First-principles data

## ordered Ge0.625Si0.375 in P-43m
evGW0 from r²SCAN results
least direct gap by evGW0: 1.25 eV

## MgSnI4 in Imma
r²SCAN results
net moment: 0.0 μB/atom

## In6Al6SbAs11 in P1
r²SCAN+rVV10 results
volume: 26 Å³/atom

## Ba2NdFeO6 in Fm-3m
r²SCAN+U results
volume: 15 Å³/atom

## defect chalcopyrite CdAl2S4
r²SCAN results
density: 3.08 g/cm³
energy above competing phases: -42 meV/atom
cohesive energy: 4.02 eV/atom
experimental value: density 3.06 g/cm³ (thiogallate)

## HfTaN3 in R3c, neutral N vacancy
r²SCAN results
change of the net moment by a vacancy: 0.00 μB

## Ca9Ge2S8 in P2_1/m
r²SCAN results
energy of formation: -2.1 eV/atom

## Re6RuCN2 in P-6m2
r²SCAN results
shear modulus: 223 GPa
Young's modulus: 567 GPa